When LiSr3As2H (Pnma) (at 600 K) is calculated with DFT (r2SCAN), the frequency below which heat is carried in 100 nm grains (50%) is 56 cm-1 and the frequency below which heat is carried in 100 nm grains (90%) is 114 cm-1.

We ran DFT (r2SCAN) on Cu2ZnSiTeSe3 (Cm, No. 8) and found that its computed least direct gap is 0.67 eV and its computed band gap with spin-orbit coupling is 0.63 eV.

We ran r2SCAN+rVV10 on TlGdSe2 (R-3m, No. 166) (at 600 K) and found that its lattice thermal conductivity is 0.74 W/(m K), its isotopically pure lattice thermal conductivity is 0.75 W/(m K), its lattice thermal conductivity in 100 nm grains is 0.64 W/(m K), its lattice thermal diffusivity is 0.52 mm²/s, its isochoric heat capacity is 1.42 MJ/(m³ K) and its heat capacity weighted anharmonic linewidth percent of frequency is 6.2.

When n-type carriers in gold(III) oxide (Au2O3) (Fdd2, No. 43) is calculated with r2SCAN+SOC (remark: The undoped crystal's own electrons and holes change the coefficient by 10 μV/K or more up to 10¹⁸ per cm³ at 900 K, and the second set's often at heavier doping and lower temperature too. Those values hang on the gap, and on giving electrons and holes the same relaxation time. r2SCAN usually makes a gap too narrow. HSE06 gives these bands a gap of 2.47 eV), the Seebeck coefficient at 300 K (doping 1e+18 per cm³) is -567 μV/K, the Seebeck coefficient at 300 K (doping 1e+19 per cm³) is -370 μV/K, the Seebeck coefficient at 300 K (doping 1e+20 per cm³) is -191 μV/K and the Seebeck coefficient at 300 K (doping 1e+21 per cm³) is -69 μV/K.

When Ca2ZnSb2 (Ibam, No. 72) (at 600 K) is calculated with r2SCAN+rVV10, the frequency below which heat is carried (50%) is 31 cm-1 and the frequency below which heat is carried (90%) is 89 cm-1.

We ran r2SCAN+rVV10 and r2SCAN on Zn2TeSe (R3m) and found that its strongest Raman line is 157 cm-1, its strongest Raman line percent of area is 56, its strongest Raman line efficiency is 170 ×10⁻⁹ per cm per sr, its total Raman efficiency is 300 ×10⁻⁹ per cm per sr and its mean electronic permittivity is 7.22.

We ran r2SCAN+SOC on n-type carriers in TiSn2O4 (P42/mbc, No. 135) (remark: The undoped crystal's own electrons and holes change the coefficient by 10 μV/K or more up to 10¹⁸ per cm³ at 900 K, and the second set's often at heavier doping and lower temperature too. Those values hang on the gap, and on giving electrons and holes the same relaxation time. r2SCAN usually makes a gap too narrow) and found that its Seebeck coefficient at 600 K (doping 1e+18 per cm³) is -713 μV/K, its Seebeck coefficient at 600 K (doping 1e+19 per cm³) is -515 μV/K, its Seebeck coefficient at 600 K (doping 1e+20 per cm³) is -321 μV/K and its Seebeck coefficient at 600 K (doping 1e+21 per cm³) is -144 μV/K.

When ZnBeS2 (P-4m2, No. 115) is calculated with DFT (r2SCAN), the largest longitudinal e is 0.03 C/m², the largest longitudinal d is 0.2 pC/N, the largest shear d is 0.5 pC/N, the size of hydrostatic d is 0.0 pC/N, the largest longitudinal g is 3.4 mV m/N and the largest thickness coupling k2 is 0.0 %.

When holes in La2ZrS5 (Pnma, No. 62) is calculated with HSE06+SOC, the Seebeck coefficient at 600 K (doping 1e+18 per cm³) is 534 μV/K, the Seebeck coefficient at 600 K (doping 1e+19 per cm³) is 339 μV/K, the Seebeck coefficient at 600 K (doping 1e+20 per cm³) is 169 μV/K and the Seebeck coefficient at 600 K (doping 1e+21 per cm³) is 76 μV/K.

We ran DFT (r2SCAN) on Rb2PtH6 (Fm-3m, No. 225) and found that its strongest infrared line is 1726 cm-1, its strongest infrared line's intensity is 5715 km/mol, its total infrared intensity is 5980 km/mol and its highest polar longitudinal frequency is 1794 cm-1.

When ordered CdTe0.25Se0.75 (Pmm2, No. 25) is calculated with HSE06+SOC, the undoped conductivity over relaxation time (600 K) is 4.3e-05 ×10¹⁸ per Ω m s and the undoped conductivity over relaxation time (900 K) is 0.0035 ×10¹⁸ per Ω m s.

We ran r2SCAN+U and HSE06 on NbV2O6 (P1, No. 1) (remark: signs depend on the cell's orientation) and found that its piezoelectric stress coefficient (e21) is 0.27 C/m², its piezoelectric stress coefficient (e22) is -0.49 C/m², its piezoelectric stress coefficient (e23) is -0.85 C/m², its piezoelectric stress coefficient (e24) is -0.19 C/m², its piezoelectric stress coefficient (e25) is 0.02 C/m² and its piezoelectric stress coefficient (e26) is -0.31 C/m².

When AgZn2AlS4 (I-42m) (at 300 K) is calculated with DFT (r2SCAN), the median free path (heat carriers) is 100 nm, the median speed (heat carriers) is 2.2 km/s and the median lifetime (heat carriers) is 43 ps.

When YMgCuP2 (P3m1, No. 156) is calculated with hybrid DFT (HSE06), the electronic permittivity is 10.8, the refractive index is 3.28, the birefringence is 0.040, the reflectance below the gap is 0.284 and the electronic polarisability is 17.3 Å³ per formula unit.

We ran DFT (r2SCAN) on Lu2GeO5 (P21/c, No. 14) (at 300 K) and found that its cubic forces at classical thermal displacements percent of harmonic is 15, its four phonon percent of heat carrying phonons scattering is 8 and its tunnelling percent of conductivity is 13.

We ran DFT (r2SCAN) on Lu(SeO3)F (P21/m, No. 11) and found that its electronic permittivity is 2.90, its ionic permittivity is 4.82, its refractive index is 1.70, its birefringence is 0.229, its reflectance below the gap is 0.068 and its electronic polarisability is 8.86 Å³ per formula unit.

When Li6Sr3Nb2O11 (Pmma, No. 51) is calculated with DFT (r2SCAN), the vibrational free energy (50 K) is 66 meV/atom, the vibrational free energy (100 K) is 64 meV/atom, the vibrational free energy (200 K) is 56 meV/atom, the vibrational free energy (298 K) is 41 meV/atom, the vibrational free energy (600 K) is -43 meV/atom and the vibrational free energy (1000 K) is -210 meV/atom.

When holes in Ba2Cu2HfSe5 (C2/m) is calculated with HSE06+SOC, the Seebeck coefficient at 600 K (doping 1e+18 per cm³) is 533 μV/K, the Seebeck coefficient at 600 K (doping 1e+19 per cm³) is 348 μV/K, the Seebeck coefficient at 600 K (doping 1e+20 per cm³) is 189 μV/K and the Seebeck coefficient at 600 K (doping 1e+21 per cm³) is 84 μV/K.

We ran DFT (r2SCAN) on magnesium metaborate (MgB2O4) (C2/c, No. 15) and found that its isochoric specific heat at 298 K is 0.837 J/(g K).

We ran r2SCAN+U and HSE06 on Mg2InWO6 (P1, No. 1) and found that its strongest infrared line is 463 cm-1, its strongest infrared line's intensity is 1172 km/mol, its total infrared intensity is 8784 km/mol and its highest polar longitudinal frequency is 809 cm-1.

When holes in Y2MgPtO6 (P21/c) is calculated with r2SCAN+SOC, the Seebeck coefficient at 900 K (doping 1e+18 per cm³) is 773 μV/K, the Seebeck coefficient at 900 K (doping 1e+19 per cm³) is 575 μV/K, the Seebeck coefficient at 900 K (doping 1e+20 per cm³) is 378 μV/K and the Seebeck coefficient at 900 K (doping 1e+21 per cm³) is 186 μV/K.

We ran DFT (r2SCAN) on Cd4Be3Si3O12Te (P-43n, No. 218) (remark: signs depend on the cell's orientation) and found that its second-harmonic coefficient (d14) is -0.63 pm/V.

We ran DFT (r2SCAN) on Y2Au3GaAl4 (P-4m2) and found that its electron phonon coupling lambda is 0.42, its three lowest branches share of lambda is 27 %, its superconducting temperature is 0.31 K, its superconducting temperature anisotropic is 0.33 K, its superconducting temperature by McMillan's formula is 0.38 K and its superconducting temperature by Allen and Dynes formula is 0.39 K.

We ran DFT (r2SCAN) on sulvanite-type copper tantalum sulfide (remark: signs depend on the cell's orientation) and found that its Pockels coefficient (r41) is 0.67 pm/V.